DFT results

Crystal; Space group; Case; Method; Remark; Result
pristine W(110); -; ordered monolayer of the sulfonic acid C10H5F17O3S (R-SO3H → RSO3* + ½ H2, R = 1H,1H,2H,2H-perfluorodecyl), 3.54 molecules per nm², 1 per cell; rev-vdW-DF2; this kind of calculation missed its lab check; film thickness from the topmost atom of the uncoated substrate to the topmost atom of the monolayer, ignoring hydrogen 15.4 Å
Si(110), with one H on each top Si atom, after adsorbing 4.8 HF per nm²; -; 1.25 nm² cell; r2SCAN+rVV10; a rebuilt layer, which a real surface needn't reach; "q_F from Bader charge analysis, averaged over added F with 1 Si in the first coordination shell -0.87 e; average F-Si distance for added F with 1 bonded Si neighbors 1.582 Å"
gas-phase dissociative electron attachment e⁻ + HfCpCl → HfCl⁻ + Cp; -; -; ωB97M-V//ωB97X-D3(BJ); "not checked against measurements; a ground state's spin is unsure; spin-contaminated"; thermodynamic threshold energy at 0 K 4.30 eV
2H-MoTe2; -; As replacing Mo; r2SCAN+rVV10 with HSE06 band edges; "a charge may not be stable; this method missed its lab check"; minimum stable charge state -2 e
rutile cell of 16 TiO2 formula units with substitution of 1 Sr for Ti and 2 F for O; -; lowest arrangement found, stress-free, space group P1, the ideal rutile cell's axes a ≤ b; PBEsol on r2SCAN+rVV10 geometries; "not checked against measurements; the rutile cell can't hold a distortion that may lower it"; "mean Z*aa(Ti) 5.78 e; mean Born effective charge Z*bb of Ti 5.72 e; average Born effective charge of Ti along the c axis 6.95 e; mean Z*aa(Sr) 2.81 e; mean Born effective charge Z*bb of Sr 2.71 e; average Born effective charge of Sr along the c axis 3.17 e"
melt-quenched amorphous InGaZnO4 (quench rate 270 K/ps); -; "O atom (bonded to 2 In and 1 Ga; 2.80 Å from the defect) at an O vacancy holding one H (charge +1; as H on metal; the missing O was bonded to 2 In and 1 Ga; nearest metals Ga at 1.9 Å, In at 2.1 Å, In at 2.5 Å, Ga at 3.5 Å and In at 3.5 Å)"; LAK on r2SCAN geometries; "such values missed their lab check; a learned potential made the glass"; C_Q(¹⁷O) 2.56 MHz
GaAs; F-43m, no. 216; substitutional Sb on the Ga site at the (111) intrinsic stacking fault, charge 0; r2SCAN (VASP); not checked against measurements; "segregation energy at the site closest to the fault plane (negative = bound) -0.264 eV; change in the fault energy per 1% of sites (of the Ga sites, estimated for a dilute random solution) -4.7 mJ/m²"
gaseous Ni(O2CH)⁻; -; triplet, anion of: (formato)nickel; PBE0-D3(BJ)//ωB97X-D3(BJ); "the singlet is spin-contaminated, so the true gap is probably about twice this; a ground state's spin is unsure"; S–T gap E_singlet − E_triplet (without ZPVE) 0.10 eV